compound & space group & system & functional & remark & result \\
\hline
ordered Hg$_{0.25}$Cd$_{0.75}$Te & P-4m2, No. 115 & - & r2SCAN & - & hole effective mass in the Fröhlich model 0.42 m_e; electron effective mass in the Fröhlich model 0.063 m_e \\
Zr$_{2}$FeNiSb$_{2}$ & R3m, No. 160 & - & r2SCAN & - & C11 244 GPa; C12 83.3 GPa; C13 91.6 GPa; C33 235 GPa; C44 90.0 GPa; C14 15.1 GPa \\
ordered Mg$_{0.5}$Cd$_{0.5}$Te & Pmc2$_{1}$, No. 26 & - & r2SCAN+rVV10 & - & mean phonon frequency ⟨ω⟩ for Mg atoms 228 cm⁻¹; mean phonon frequency ⟨ω⟩ for Cd atoms 94 cm⁻¹; mean phonon frequency ⟨ω⟩ for Te atoms 100 cm⁻¹ \\
Cs$_{2}$Pt$_{3}$S$_{4}$ & Fmmm, No. 69 & conduction electrons & r2SCAN + SOC & - & Seebeck coefficient at 900 K and a carrier concentration of 1e+18 cm⁻³ -785 μV K⁻¹; Seebeck coefficient at 900 K and a carrier concentration of 1e+19 cm⁻³ -586 μV K⁻¹; Seebeck coefficient at 900 K and a carrier concentration of 1e+20 cm⁻³ -388 μV K⁻¹; Seebeck coefficient at 900 K and a carrier concentration of 1e+21 cm⁻³ -190 μV K⁻¹ \\
YMgCu$_{4}$ & F-43m, No. 216 & - & r2SCAN & - & root-mean-square displacement of Y along one axis at 298 K 0.085 Å; root-mean-square displacement of Mg along one axis at 298 K 0.097 Å; root-mean-square displacement of Cu along one axis at 298 K 0.088 Å \\
TlErS$_{2}$ & R-3m, No. 166 & at a temperature of 300 K & r2SCAN+rVV10 & - & lattice thermal conductivity κ$_{L}$ in the a direction 2.3 W/m-K; b-direction phonon thermal conductivity k$_{ph}$ 2.3 W/m-K; lattice thermal conductivity along the c axis 1.3 W/m-K \\
CaLaMgTaO$_{6}$ & Pc, No. 7 & - & r2SCAN & signs depend on the cell's orientation & piezoelectric modulus d$_{11}$ 1.4 pC/N; piezoelectric modulus d$_{12}$ -0.9 pC/N; piezoelectric modulus d$_{13}$ -0.9 pC/N; piezoelectric modulus d$_{15}$ 0.7 pC/N; piezoelectric modulus d$_{24}$ -0.6 pC/N; piezoelectric modulus d$_{26}$ -1.3 pC/N \\
SrSiO3 & P-1 & - & r2SCAN & - & vib. free energy (50 K) 81 meV/atom; vib. free energy (100 K) 79 meV/atom; vib. free energy (200 K) 70 meV/atom; vib. free energy (298 K) 54 meV/atom; vib. free energy (600 K) -28 meV/atom; vib. free energy (1000 K) -190 meV/atom \\
WAlB & Cmcm & electrons & HSE06 + SOC & - & Seebeck coefficient at 900 K and a carrier concentration of 1e+18 cm⁻³ -26 μV K⁻¹; Seebeck coefficient at 900 K and a carrier concentration of 1e+19 cm⁻³ -26 μV K⁻¹; Seebeck coefficient at 900 K and a carrier concentration of 1e+20 cm⁻³ -26 μV K⁻¹; Seebeck coefficient at 900 K and a carrier concentration of 1e+21 cm⁻³ -29 μV K⁻¹ \\
NbPt$_{2}$ & Immm, No. 71 & - & r2SCAN & - & mean force-constant self-term for Nb 182 N/m; mean force-constant self-term for Pt 175 N/m \\
Y$_{2}$VO$_{5}$ & C2/c, No. 15 & - & r2SCAN+U & - & saturation magnetization 0.10 T \\
MgH$_{2}$P$_{2}$O$_{6}$·4H$_{2}$O & P-1, No. 2 & - & r2SCAN+rVV10 & without LO-TO splitting & highest Γ-point phonon frequency 3633 cm⁻¹ \\
YCrO$_{4}$F & C2/m, No. 12 & - & r2SCAN & - & calculated E$_{g}$ (direct) 2.83 eV \\
ordered Hg$_{0.5}$Cd$_{0.5}$Te & Cm, No. 8 & at a temperature of 300 K & r2SCAN+rVV10 & - & lattice thermal conductivity κ$_{L}$ in the a direction 0.65 W/m-K; b-direction phonon thermal conductivity k$_{ph}$ 0.73 W/m-K; lattice thermal conductivity along the c axis 0.65 W/m-K \\
P$_{2}$Te$_{2}$O$_{9}$ & Cc, No. 9 & - & r2SCAN & - & C11 160 GPa; C12 52.9 GPa; C13 26.3 GPa; C22 109 GPa; C23 32.4 GPa; C33 79.9 GPa \\
rubidium hexafluorogermanate (Rb$_{2}$GeF$_{6}$) & P-3m1, No. 164 & - & r2SCAN & - & main Raman peak position 604 cm⁻¹; percentage of the total Raman spectral area in the strongest line 62; scattering efficiency of the strongest Raman-active phonon 33 ×10⁻⁹ per cm per sr; total Raman scattering efficiency S 53 ×10⁻⁹ per cm per sr; mean ε$_{∞}$ 2.07 \\
Zr$_{5}$Ge$_{3}$ & P6$_{3}$/mcm, No. 193 & Zr(3d) photoemission peak, reference: zirconium, in space group 194 & r2SCAN & - & binding energy with respect to E$_{F}$ 178.90 eV; core-level shift 0.10 eV; initial-state core-level shift 0.05 eV; final-state contribution to the core-level shift 0.04 eV \\
NH$_{4}$V(NH$_{3}$)O(PO$_{4}$) & P2$_{1}$, No. 4 & - & r2SCAN+U+rVV10 and HSE06 & - & high-frequency dielectric constant 2.74; ionic permittivity 2.99; refractive index 1.66; birefringence magnitude 0.056; normal-incidence reflectance below the band gap 0.061; electronic polarizability 11.9 Å³ per formula unit \\
Fe2Se3S & Pm & - & r2SCAN & - & highest LO frequency of the IR-active modes 395 cm⁻¹ \\
Rb$_{6}$HgSe$_{4}$ & P6$_{3}$mc, No. 186 & - & r2SCAN and r2SCAN+rVV10 & - & static relative permittivity 7.5 \\
Cu$_{2}$HfTe$_{2}$Se & C2/m, No. 12 & at a temperature of 300 K & r2SCAN & - & lattice thermal conductivity 2.5 W/m-K; κ$_{L}$ (isotopically pure) 2.5 W/m-K; lattice thermal conductivity at a crystallite size of 100 nm 1.5 W/m-K; lattice thermal diffusivity α$_{L}$ 1.5 mm²/s; ρc_v 1.67 MJ/(m³ K); heat-capacity-weighted relative anharmonic linewidth (% of phonon frequency) 2.3 \\
TiPd$_{5}$Ge & P4/mmm, No. 123 & - & r2SCAN & - & Drude plasma frequency in the a direction 2.7 eV; ω$_{p}$ (E ∥ c) 2.6 eV \\
Ti6Ge5 & Ibam & - & r2SCAN & - & dω/dP of the highest-frequency phonon 4.3 cm-1/GPa; −∂ln ν/∂ln V for the topmost phonon mode 1.57; smallest Gruneisen parameter of phonon modes at 50 cm-1 and above 0.7; B 138 GPa \\
CaMg$_{6}$NiO$_{8}$ & P4/mmm, No. 123 & - & r2SCAN+U & - & mass-specific isochoric heat capacity at 298 K 0.825 J g⁻¹ K⁻¹ \\
ordered Sr$_{0.25}$Ca$_{0.75}$Se & P4/mmm, No. 123 & at a temperature of 600 K & r2SCAN+rVV10 & - & phonon frequency at which cumulative κ$_{lat}$ reaches 50% of the total 67 cm⁻¹; phonon frequency at which cumulative κ$_{lat}$ reaches 90% of the total 123 cm⁻¹ \\
Ba$_{3}$Sc$_{2}$O$_{6}$ & I4/mmm, No. 139 & at a temperature of 300 K & r2SCAN & - & median free path ℓ of the phonons that carry heat 17 nm; median phonon group velocity (heat-carrying modes) 2.7 km/s; median lifetime of the phonons responsible for heat conduction 7.0 ps \\
scandium oxyiodide (ScOI) & C2/m, No. 12 & at a temperature of 300 K & r2SCAN+rVV10 & - & lattice thermal conductivity along the a axis within a single 100 nm grain 0.44 W/m-K; lattice thermal conductivity along the b axis within a single 100 nm grain 5.9 W/m-K; lattice thermal conductivity κ$_{L}$ of an individual 100 nm crystallite along the c axis 3.4 W/m-K \\
Rb2LiDyBr6 & Fm-3m & holes & r2SCAN + SOC & - & Seebeck coefficient at 900 K and a carrier concentration of 1e+18 cm⁻³ 777 μV K⁻¹; Seebeck coefficient at 900 K and a carrier concentration of 1e+19 cm⁻³ 579 μV K⁻¹; Seebeck coefficient at 900 K and a carrier concentration of 1e+20 cm⁻³ 381 μV K⁻¹; Seebeck coefficient at 900 K and a carrier concentration of 1e+21 cm⁻³ 186 μV K⁻¹ \\
Na4NiTeO6 & P-1 & at 300 K & r2SCAN+U & - & lattice thermal conductivity 2.7 W/m-K; κ$_{L}$ (isotopically pure) 2.7 W/m-K; lattice thermal conductivity at a crystallite size of 100 nm 2.2 W/m-K; lattice thermal diffusivity α$_{L}$ 0.92 mm²/s; ρc_v 2.88 MJ/(m³ K); heat-capacity-weighted relative anharmonic linewidth (% of phonon frequency) 2.7 \\
Hf$_{5}$Ge$_{3}$ & P6$_{3}$/mcm, No. 193 & - & r2SCAN & - & relative change in cell parameter a (%) for a relative volume change of 1% 0.31; percentage change in lattice constant c for a volume change of 1% 0.38 \\
LiAl(PO$_{4}$)(OH) & P-1, No. 2 & - & r2SCAN & - & rms displacement of Li along the a axis at 298 K 0.107 Å; rms vibrational amplitude of Li in the b direction at 298 K 0.097 Å; rms displacement of Li along c at 298 K 0.140 Å; rms displacement of Al along the a axis at 298 K 0.063 Å; rms vibrational amplitude of Al in the b direction at 298 K 0.061 Å; rms displacement of Al along c at 298 K 0.060 Å \\
Er$_{2}$(C$_{2}$O$_{4}$)(HPO$_{3}$)$_{2}$·4H$_{2}$O & P-1, No. 2 & - & HSE06 & - & high-frequency dielectric constant 2.53; refractive index 1.59; birefringence magnitude 0.083; normal-incidence reflectance below the band gap 0.052; electronic polarizability 24.5 Å³ per formula unit \\